[PBEsol + Landauer transport] N-terminated rock-salt TaN(111) / CsCl-type NiAl(110) junction, layers listed bottom to top, 11:8 commensurate supercell, up to 1.8% strain, close-packed directions misaligned by 8° between successive crystals (remark: the same calculation in r2SCAN missed its lab check on sharp joins of pure metals; an idealized interface; a form of nearly equal energy has another resistance; a layer is distorted or partly rebuilt; this functional has a lower form): AR = 5.42 fΩ m², ballistic Landauer conductance per unit area = 0.1613 ×10¹⁵ S/m²
[PBEsol + spin-orbit coupling + Landauer transport] TaN(111)/Al(111) contact (N-terminated rock-salt TaN, fcc Al), layers listed bottom to top, 13:16 commensurate supercell, up to 0.4% strain, close-packed directions misaligned by 14° between successive crystals (remark: the same calculation in r2SCAN missed its lab check on sharp joins of pure metals; an idealized interface; a layer is distorted or partly rebuilt): AR = 4.08 fΩ m², ballistic Landauer conductance per unit area = 0.2112 ×10¹⁵ S/m²
[LDA + Landauer transport] V(bcc)/Ru(hcp) interface in the (110)/(0001) orientation, listed bottom to top, strain ≤ 2.5%, close-packed rows parallel (remark: the same calculation in r2SCAN missed its lab check; an idealized interface; its magnetic state is unsure): AR = 0.557 fΩ m², mean electron reflection probability for incidence from the lower V = 57.1 %, ⟨R⟩ for electrons impinging from the top Ru lead = 45.3 %, ballistic Landauer conductance per unit area = 0.9195 ×10¹⁵ S/m²
[PBEsol + Landauer transport] (21-31) twin boundary in hexagonal close-packed zirconium (remark: the same calculation in r2SCAN missed its lab check; may depend on the cell's size): AR = 2.87 fΩ m², mean electron reflectance = 59.8 %, ballistic Landauer conductance per unit area = 0.2087 ×10¹⁵ S/m²